Simulation summary

(2×1) phase of Cl-covered Si(001), reaction SiH2(g) + Cl* → SiH2Cl* (insertion in a surface bond) at a surface Ge atom next to Si, 2.36 nm² supercell; transition-state theory on ωB97M-V//r2SCAN+rVV10 (remark: not checked against measurements; a higher saddle may lie on the way; a lower path may exist); log10 of the rate constant of crossing the barrier in s⁻¹ (from the adsorbed state, 400 °C) 4.8; log10 of the rate constant of crossing the barrier in s⁻¹ (from the adsorbed state, 600 °C) 6.7; log10 of the rate constant of crossing the barrier in s⁻¹ (from the adsorbed state, 800 °C) 7.8; log10 of the rate constant of crossing the barrier in s⁻¹ (from the adsorbed state, 1000 °C) 8.6
Si(001)-(2×1):H with non-rebonded SB steps, reaction Si2H6(g) + H* → Si2H5* + H2(g) (exchange with a surface group; the molecule's Si atom gives one of its own H atoms to the leaving group, and takes the surface's) at a surface Si atom at a step's edge, 4.73 nm² supercell; transition-state theory on ωB97M-V//r2SCAN+rVV10 with a CCSD(T) cluster correction (remark: not checked against measurements); log10 of the rate constant of crossing the barrier in s⁻¹ (from the adsorbed state, 800 °C) 3.2; log10 of the rate constant of crossing the barrier in s⁻¹ (from the adsorbed state, 1000 °C) 4.9
a-SiO₂ with 4.1 surface OH sites per nm², etch step (*O)2Si(OH)2 + H2O(g) + NH3(g) → (*O)Si(OH)3 + *OH + NH3(g) (H2O breaking the Si-O back bond, with NH3 as the proton's relay; once the site has reacted with 1 H2O), four-coordinate Si site, Si-O = 1.61/1.63/1.63/1.63 Å in the initial state, 1.63 Å bond dissociates, 1.45 nm² periodic cell; transition-state theory on HSE06-D3(BJ)//r2SCAN+rVV10 with a CCSD(T) cluster correction (remark: r2SCAN+rVV10 missed its lab check on barriers; a higher saddle may lie on the way; one patch of a glass that a learned potential made; one site of one small amorphous model; the products lie above the transition state; the surface is metastable, as it has a lower form); log10 of the rate constant of crossing the barrier in s⁻¹ (from the adsorbed state, 25 °C) -9.2; log10 of the rate constant of crossing the barrier in s⁻¹ (from the adsorbed state, 250 °C) -0.1; log10 of the rate constant of crossing the barrier in s⁻¹ (from the adsorbed state, 600 °C) 4.8